Simulation summary

1. Ca12Cu5In in Immm: r2SCAN meta-GGA density of states at the Fermi level 0.70 per eV per atom
2. SrZrBi$_{2}$ in R-3m: r2SCAN+rVV10 density of states at the Fermi level 0.21 per eV per atom
3. YSc4Al5 in P4/mmm: r2SCAN meta-GGA density of states at the Fermi level 0.38 per eV per atom
4. Y$_{2}$Pd$_{2}$In in Immm: r2SCAN meta-GGA density of states at the Fermi level 0.58 per eV per atom